DFT results

Crystal  System  Functional  Remark  Result
gas-phase reaction Si(OiPr)4 → SiH(OiPr)3 + Me2CO  -  PBE0-D3(BJ)  not checked against measurements  Δ‡H at 298 K (one step) 284.3 kJ mol⁻¹; ΔS‡ (298 K, 1 bar), one step -7 J/(mol K)
a-SiCN:H with 39 at.% H (modeled as Si36N22C28H54)  reaction Si-C + NH3 → Si-NH2 + H-C of one molecule with one Si-C bond, at one 1.9 Å bond picked as typical, with the attacked Si bonded to 1 N and 3 C, and the leaving C to 1 H and 3 Si at angles of 104°, 110° and 121° to the bond, at the transition state  r2SCAN+rVV10  the glass is a bond-switching model  net atomic charge on the attacked Si (Bader) 2.88 e; Bader effective charge of the departing C atom -1.78 e; q_Bader(N of the molecule) -1.53 e; Bader charge on the transferred H atom 0.24 e
the reaction Rh(acac)(cod)* → Rh(cyclo[CH2CH2CHCHCH2CHCHCH])(acac)* + H* on Rh(111) precovered with 10.2 H per nm²  1.57 nm² cell, acac: acetylacetonate, cod: 1,5-cyclooctadiene  optB88-vdW//rev-vdW-DF2  the same calculation in rev-vdW-DF2 missed its lab check on clean surfaces' barriers  forward activation barrier from the adsorbed reactant 1.05 eV
isolated neutral Ni–Kr atom pair  lowest electronic state found, head-on collision, by centre-of-mass energy  scalar-relativistic MP2  not checked against measurements; far from CCSD(T), as second order isn't enough  minimum interatomic separation R_min in a collision at 1 eV 1.702 Å; minimum interatomic separation R_min in a collision at 3 eV 1.620 Å; minimum interatomic separation R_min in a collision at 10 eV 1.455 Å
monoclinic-phase (001) HfO2 on top of a-SiO2  O atom (bonded to 1 Si at 1.65 Å and 2 Hf at 2.09 to 2.12 Å; 2.4 Å from the defect's centre; 0.2 Å into the monoclinic HfO2 from the interface) at an O vacancy (charge 0; 2.6 Å into the monoclinic HfO2 from the interface) in a stack  r2SCAN ΔSCF on HSE06 geometries  atoms' shifts narrowly missed their lab check; one small model of the interface  ΔBE (O 1s, same atom, with defect minus without) 0.08 eV
HfO2 (polar orthorhombic, Pca2_1) co-doped with Al on 6.25% and Sc on 6.25% of cation sites, with charge-compensating vacancies on 3.12% of the O sublattice  stress-free, one quasi-random Hf28Al2Sc2O62 cell, single domain, axis 1 the long one and 3 along the polarization as counted from fluorite  PBEsol  not checked against measurements  piezoelectric tensor element e31 0.32 C/m²; piezoelectric tensor element e32 -2.62 C/m²; piezoelectric tensor element e15 -0.24 C/m²; piezoelectric tensor element e24 1.82 C/m²
amorphous Si3N4 with 4.3×10¹⁴ cm⁻² NH2 and 4.3×10¹⁴ cm⁻² NH  reaction N-H* + Ru(tmm)(CO)3 → N-Ru(CO)3(tmm·H)* (Ru(tmm)(CO)3 = tricarbonyl(trimethylenemethane)ruthenium) at a full inhibitor layer of dichlorodimethylsilane (bound by SiMe2Cl2 + H* → SiC2H6Cl* + HCl; 2.6 per nm²), less one molecule per cell,, 1.16 nm² cell, gas at 10 Pa  transition-state theory on r2SCAN+rVV10  not checked against measurements; from a constrained structure, not a true saddle; its edge-sharing tetrahedra may be unusually reactive; one patch of a glass that a learned potential made; the product can fall back, so it assumes a further step that takes 1 s; the slab has a lower form; the true top may be higher; with estimated vibrations  log10(net TOF / s⁻¹) at 150 °C, without competing reactions -13.9; log10(net TOF / s⁻¹) at 250 °C, without competing reactions -13.9; log10(net TOF / s⁻¹) at 350 °C, without competing reactions -13.8
slab model of the orthorhombic Pca21 Hf0.5Zr0.5O2 (001) surface (free-standing, 12 cation layers)  polar axis c, Hf and Zr in alternate planes, with 1 × (F⁻ added on the positive face and O replaced by F on the negative face) per 26 Å² cell  r2SCAN+rVV10  not checked against measurements; the k-mesh can miss a band edge  χ (bulk CBM, P⁺ surface) 2.33 eV; electron affinity χ of the negatively poled surface, referenced to the bulk conduction band minimum 2.79 eV
InGaZnO4 with an amorphous structure  reaction Ga-O + H2 → Ga-H + H-O of one molecule with one Ga-O bond, at one 1.89 Å bond picked for a low transition state, with the attacked Ga bonded to 5 O, and the leaving O to 2 Ga and 1 Zn at angles of 96° and 149° to the bond, with the molecule beside it, before it reacts  r2SCAN+rVV10  a learned potential made the glass; other bonds change too  net atomic charge on the attacked Ga (Bader) 1.93 e; Bader effective charge of the departing O atom -1.25 e; partial charge (Bader) on the attacking H of the molecule -0.05 e; Bader charge on the transferred H atom 0.01 e
amorphous In-Ga-Zn oxide (In:Ga:Zn = 1:4:1)  Ga atom (bonded to 4 O; 3.39 Å from the defect) at an O vacancy holding one H (charge -1; as H on metal; the missing O was bonded to 3 Ga; nearest metals Ga at 1.8 Å, Ga at 2.0 Å, Ga at 2.3 Å, In at 2.8 Å and Ga at 2.9 Å)  LAK on r2SCAN geometries  such values missed their lab check; a learned potential made the glass; metals trap two of the electrons, and in HSE06 such forms are almost never as stable as charge +1; includes a lasting rearrangement of the glass  ⁷¹Ga QCC (C_Q) -23.6 MHz
dissociation of an isolated ZrF3Cl molecule into ZrF3 and Cl⁻ upon capture of a free electron  -  B2GP-PLYP-D3(BJ)//ωB97X-D3(BJ)  not checked against measurements  minimum energy thermochemically required for the reaction at 0 K 1.59 eV
the gas-phase dissociative electron attachment e⁻ + TiCl2(OH)2 → TiCl(OH)2 + Cl⁻  -  PBE0-D3(BJ)//ωB97X-D3(BJ)  not checked against measurements  minimum energy thermochemically required for the reaction at 0 K 0.49 eV